{"compound": "non-crystalline Ga-Zn oxide of metal composition Ga:Zn = 1:2", "system": "Ga atom (neighbours O at 1.82, 1.83 and 1.84 Å; H at 1.70 Å; nearest metal Zn at 3.03 Å; 1.7 Å from the defect) at an O vacancy holding one H (charge 0; as H on metal; the missing O was bonded to 2 Ga and 1 Zn; nearest metals Zn at 1.6 Å, Ga at 1.9 Å, Ga at 2.1 Å, Zn at 3.1 Å and Zn at 3.5 Å)", "method": "LAK on r2SCAN geometries", "remark": "not checked against measurements; a learned potential made the glass; the isotropic part lacks core polarization; this form is never the stable one in HSE06", "isotropic ⁶⁹Ga hyperfine coupling [MHz]": 107, "principal ⁶⁹Ga hyperfine value (smallest in size) [MHz]": 98.0, "principal ⁶⁹Ga hyperfine value (middle in size) [MHz]": 99.0, "principal ⁶⁹Ga hyperfine value (largest in size) [MHz]": 122}
{"compound": "2H-molybdenum diselenide", "system": "Ca_Mo defect", "method": "r2SCAN+rVV10 with HSE06 band edges", "transition level above valence band (0/-1) [eV]": 0.40, "transition level below conduction band (0/-1) [eV]": 0.99, "transition level above valence band (-1/-2) [eV]": 0.89, "transition level below conduction band (-1/-2) [eV]": 0.50}
{"compound": "a-InGaZnO (In:Ga:Zn = 2:1:2)", "system": "O atom (bonded to 1 In, 1 Ga and 1 Zn; 3.71 Å from the defect) at interstitial H (charge -1; as a hydroxyl; nearest metals Zn at 2.3 Å, Zn at 2.4 Å, In at 2.4 Å, Zn at 2.5 Å and Ga at 3.3 Å)", "method": "LAK on r2SCAN geometries", "remark": "such values missed their lab check; a learned potential made the glass; it may ionize in a larger cell; metals trap two of the electrons, and in HSE06 such forms are almost never as stable as charge +1", "quadrupole coupling C_Q of ¹⁷O [MHz]": 5.37}
{"compound": "beta-Ga2O3", "space_group": "C2/m", "system": "C on O's site next to Si on Ga's site, charge 0, spin 1/2, on the Ga site with 4 O at a mean 1.84 Å and the O site with 3 Ga at a mean 1.87 Å, about C1 symmetry, nucleus: O with 1 Si at 1.67 Å and 2 Ga at 2.01 to 2.06 Å, 2.8 Å from the atom with the most spin", "method": "PBEsol on HSE06 geometries", "isotropic ¹⁷O hyperfine coupling a [MHz]": -7.93, "axial ¹⁷O hyperfine coupling b (A∥ = a + 2b) [MHz]": -4.23, "quadrupole coupling eQVzz/h of ¹⁷O [MHz]": 4.49, "net spin on the atom (in its Voronoi cell) [electrons]": 0.026}
{"compound": "clean Si(100) (p(2×2), buckled dimers)", "system": "one impact of a neutral 25 eV Xe atom, incident along the normal, aimed at a point 0.1 Å from the highest Si atom, on a line that passes 0.10 Å from Si at the top and 1.82 Å from Si 1.4 Å below the top, slab at 0 K", "method": "RPBE on r2SCAN geometries", "remark": "not checked against measurements; the slab is thin for this impact; not converged with the k-mesh; one trajectory, not a mean", "lasting energy change (of the relaxed slab and whatever left it, at rest, over the untouched slab and the free projectile) [eV]": 5.59}
{"compound": "HCOOH_ad on the molybdenum (110) facet already bearing Cp ligands at a surface density of 2.3 nm⁻²", "system": "1.75 nm² cell", "method": "rev-vdW-DF2", "remark": "this method missed its lab check on clean surfaces; the clean surface's cell may differ in width", "change in adsorption energy from the clean surface (positive if weaker) [eV]": 0.02}
{"compound": "ordered Hf0.5Zr0.5O2", "space_group": "No. 7", "system": "nearest-neighbor H_i–W_Hf pair, net spin 1 μB at charge +2 and 2 μB at charge +1, in a metastable form at charge +1", "method": "HISS", "remark": "the pair isn't bound at some charges; this method missed its lab check", "transition level above valence band (+2/+1) [eV]": 3.73, "transition level below conduction band (+2/+1) [eV]": 2.77}
{"compound": "single interstitial Nb atom in a-Zr41Si11N48", "system": "relaxed from the largest voids, mean over sites", "method": "r2SCAN", "remark": "this method missed its lab check; a learned potential made the glass; an estimate, as the glass settled further at some sites; some hops end in hardly any well; the glass settled further at some sites; single hops understate the barrier to diffusion", "solution energy at the easiest hop's saddle (against bulk Nb) [eV]": 1.62}
{"compound": "gas-phase dissociative electron attachment e⁻ + BMe2(NHtBu) → BMe(NHtBu)⁻ + CH3", "method": "CCSD(T)//ωB97X-D3(BJ)", "remark": "not checked against measurements", "thermochemical threshold energy at 0 K [eV]": 4.13}
{"compound": "non-crystalline In-Ga oxide of metal composition In:Ga = 2:1", "system": "O atom (bonded to 2 In and 1 Ga at 1.82 to 2.14 Å), defect-free, quenched sample 5", "method": "LAK on r2SCAN geometries", "remark": "such values missed their lab check; a learned potential made the glass", "quadrupole coupling C_Q of ¹⁷O [MHz]": 4.60}
{"compound": "single interstitial Rh atom in a-Ta2O5", "system": "charge +3, Fermi level at mid-gap, mean over cells' lowest sites", "method": "r2SCAN", "remark": "not checked against measurements; a learned potential made the glass", "solution energy (against bulk Rh) [eV]": 1.37, "solution energy (against a free Rh atom) [eV]": -4.04}
{"compound": "TiN(100) surface, no adsorbates or surface termination groups", "system": "reaction AlMe2* → AlMe* + Me* (further dissociation; following AlMe3 → AlMe2* + Me*; the grafted Al is bonded to one N of the surface), 1.16 nm² cell", "method": "rev-vdW-DF2//r2SCAN+rVV10", "remark": "not checked against measurements; its electronic state is in doubt; the saddle may be that of another motion", "activation barrier [eV]": 1.26, "reverse barrier [eV]": 0.35}
{"compound": "bare monoclinic HfO2(001)", "system": "surface O atom (bonded to 2 Hf, and to Si of the adsorbate; 0.2 Å below the adsorbate-free surface's top heavy atom; one of 2 alike) beside intact adsorbed SiCl4, coverage 0.95 per nm²", "method": "r2SCAN on r2SCAN+rVV10 geometries", "remark": "the surface is metastable, as it has a lower form; at best metastable, as a reacted form is lower", "Bader charge of O (ground state) [e]": -1.45, "Bader charge of O (with the core hole, counting its charge) [e]": -0.88, "range of the initial-state O 1s shifts over the like atoms (highest less lowest) [eV]": 0.15}
{"compound": "Cl* on I-precovered, Ni/Si-terminated NiSi(111) (5.2 I/nm²)", "system": "1.16 nm² cell", "method": "rev-vdW-DF2", "remark": "the layer rearranges into a higher form than its reference, and a lower one may exist", "shortest bond from adsorbate Cl to surface Si [Å]": 2.08}
{"compound": "c-indium oxide", "system": "nearest-neighbor Vac_In–Sn_In pair, on the In site with 6 O neighbours at a mean 2.18 Å and the In site with 6 O neighbours at a mean 2.19 Å, net spin 1 μB at charge -1 and 0 μB at charge -2, in a metastable form at charge -2", "method": "HISS + one-dimensional multiphonon theory with HSE06 coupling", "remark": "one charge is never the lowest (negative U); such values missed their lab check badly, and real capture can be far faster", "direct multiphonon capture cross-section at 300 K (electron capture at charge -1) [cm²]": 6.7e-17}
{"compound": "CuCl2(001)", "system": "top Cu atom (originally bonded to 4 Cl) carrying 1 acnac (the surface has 1 Cl fewer; acnac = 4-iminopent-2-en-2-olate), 1.67 nm² cell", "method": "r2SCAN+rVV10", "remark": "a lower magnetic state may exist", "Bader charge of the Cu atom [e]": 1.09, "total Bader charge of the ligands [e]": -0.41, "outward displacement of the Cu atom [Å]": 1.81, "length of the Cu atom's shortest bond to the surface [Å]": 2.26, "number of the Cu atom's remaining bonds to the surface": 2}
{"compound": "alpha-cristobalite SiO2 (101) surface carrying 4.9 × 10¹⁴ single silanols/cm²", "system": "band of the O-H stretch of hydrogen-bonded OH bonded to Si (one mode per cell) at the reacting site after the step Hf-O-H* + Ti(OMe)4 → Hf-O-Ti(OMe)3* + MeOH (earlier: HfCl4 binds at O-H and loses Cl as HCl, then H2O replaces the grafted group's Cl with OH, releasing HCl (three times)), 1.6 nm² cell", "method": "PBEsol", "remark": "not checked against measurements; the product may have lower forms", "infrared intensity (per cell, field normal to the surface) [km/mol]": 440}
{"compound": "Al replacing Hf near the interface of an amorphous HfO2 layer on amorphous Al2O3", "system": "1.1 Å into the amorphous HfO2 from interface 2, at a site bonded to 6 O", "method": "HSE06", "remark": "one site in one model; shallow levels aren't counted; includes a wider rearrangement of the stack", "stable charge with the Fermi level at the VBM of amorphous HfO2 [e]": 1, "stable charge with the Fermi level at the CBM of amorphous HfO2 [e]": -1}
{"compound": "β-silicon nitride", "system": "nearest-neighbor Ti_Si–Mg_Si pair, net spin 0 μB at charge -2 and 1 μB at charge -3", "method": "HSE06", "remark": "the pair isn't bound at some charges; such energies were too low in their lab check", "vertical emission energy if radiative (electron capture at charge -2) [eV]": 0.09, "vertical photoionization energy (electron release from charge -3) [eV]": 1.57, "vertical emission energy if radiative (hole capture at charge -3) [eV]": 4.19, "vertical photoionization energy (hole release from charge -2) [eV]": 5.67}
{"compound": "Mo3Si", "space_group": "Pm-3n", "system": "Ir migration by the interstitial mechanism", "method": "optB86b-vdW on r2SCAN geometries", "remark": "not checked against measurements", "migration barrier (in all three dimensions) [eV]": 1.42, "solution energy at the highest saddle (against bulk Ir) [eV]": 6.93}
{"compound": "non-crystalline In-Zn oxide of metal composition In:Zn = 1:2", "system": "O atom (bonded to 4 Zn; 2.85 Å from the defect) at two interstitial H from a split H2 (charge 0; as one H on metal and a hydroxyl; the metals nearest to either H are Zn at 1.6 Å, Zn at 2.4 Å, Zn at 2.4 Å, Zn at 2.5 Å and In at 2.6 Å)", "method": "r2SCAN", "remark": "such values missed their lab check; a learned potential made the glass", "quadrupole coupling C_Q of ¹⁷O [MHz]": -2.63, "field-gradient asymmetry η": 0.64}
{"compound": "P in place of Al at the coincident-lattice interface between the Al-terminated (001) face of θ-CuAl2 and the N-terminated (0001) face of WC-type TaN", "system": "substituting on the most open Al site, one solute atom per 1.08 nm², matched at 3:15 surface cells, rotated by 15°, TaN strained by 0.1% and -3.7%", "method": "r2SCAN", "remark": "not checked against measurements; an idealized interface, with no sites tried inside the TaN", "segregation energy from a substitutional site in bulk CuAl2 (negative if bound) [eV]": -0.15}
{"compound": "antipolar orthorhombic (Pbca) HfO2 with Y on 6.25% of the cation sites and Ta on 6.25% of the cation sites", "system": "clamped to the polar phase's (001) plane at -2% biaxial strain, in its own lowest orientation, one quasi-random Hf28Y2Ta2O64 cell", "method": "r2SCAN+rVV10", "effective coordination number of Y": 6.8, "mean bond length of Y [Å]": 2.260, "effective coordination number of Hf": 6.8, "mean bond length of Hf [Å]": 2.134, "effective coordination number of Ta": 6.8, "mean bond length of Ta [Å]": 2.051}
{"compound": "m-zirconia", "system": "nearest-neighbor Si_Zr–C_O pair, charge +3, spin 1/2, on the O site with 3 Zr at a mean 2.09 Å, about C1 symmetry, nucleus: Zr with 7 O at 2.03 to 2.35 Å, 3.37 Å from the atom with the most spin", "method": "r2SCAN on HSE06 geometries", "remark": "the isotropic part lacks core polarization; in a test radical the isotropic part was over 25% off the all-electron value", "axial ⁹¹Zr hyperfine coupling b (A∥ = a + 2b) [MHz]": -1.02}